DFT results

| Formula | Space group | Case | Theory | Remark | Result |
|---|---|---|---|---|---|
| YAG (yttrium aluminum garnet) | Ia-3d, #230 | Ru_Y | DFT (r2SCAN) | the spin is unsure | μ_Ru in the PAW sphere at defect charge state q = -2 0.95 Bohr magnetons |
| tetragonal PbTiO3 | P4mm | Ru on Pb's site | DFT (r2SCAN) | the spin is unsure | μ_Ru in the PAW sphere at defect charge state q = 0 1.78 Bohr magnetons; μ_Ru in the PAW sphere at defect charge state q = -1 0.84 Bohr magnetons |
| ZrO2 | P42/nmc | interstitial Ru | DFT (r2SCAN) | the spin is unsure; a lower state may be missing; this charge state isn't settled | μ_Ru in the PAW sphere at defect charge state q = +3 0.75 Bohr magnetons |
| Al7BN8 | Cm | Ru on B's site, an ordered alloy | DFT (r2SCAN) | the spin is unsure | μ_Ru in the PAW sphere at defect charge state q = +3 1.09 Bohr magnetons; μ_Ru in the PAW sphere at defect charge state q = +2 0.64 Bohr magnetons; μ_Ru in the PAW sphere at defect charge state q = 0 0.70 Bohr magnetons; μ_Ru in the PAW sphere at defect charge state q = -1 1.50 Bohr magnetons; μ_Ru in the PAW sphere at defect charge state q = -2 2.28 Bohr magnetons |
| Ta3N5 | Cmcm | Ru on Ta's site, on the 8f site with 6 N neighbours at a mean 2.09 Å | DFT (r2SCAN) | the spin is unsure | μ_Ru in the PAW sphere at defect charge state q = 0 1.87 Bohr magnetons; μ_Ru in the PAW sphere at defect charge state q = -1 1.38 Bohr magnetons; μ_Ru in the PAW sphere at defect charge state q = -2 0.74 Bohr magnetons |
| wurtzite beryllia | - | Ru_Be | DFT (r2SCAN) | the spin is unsure | μ_Ru in the PAW sphere at defect charge state q = -2 1.59 Bohr magnetons; μ_Ru in the PAW sphere at defect charge state q = -3 0.91 Bohr magnetons |
| 1T-HfS2 | P-3m1 | Ru on Hf's site | r2SCAN+rVV10 | the spin is unsure | μ_Ru in the PAW sphere at defect charge state q = -1 0.86 Bohr magnetons |
| rhombohedral lanthanum aluminum oxide | - | Ru_Al | DFT (r2SCAN) | the spin is unsure | μ_Ru in the PAW sphere at defect charge state q = +2 1.98 Bohr magnetons; μ_Ru in the PAW sphere at defect charge state q = +1 1.44 Bohr magnetons; μ_Ru in the PAW sphere at defect charge state q = 0 0.79 Bohr magnetons |